Computed values

At the PET-OMat-S (machine-learned potential) level, a neutral Mo-on-Se antisite defect (site 4 of 4) in ordered W0.25Mo0.75Se2 (space group Pmm2, no. 25) (24-atom supercell, elemental reference states) (remark: doubtful: it includes the strain energy of another functional's geometry) shows a ΔEf of 4.77 eV.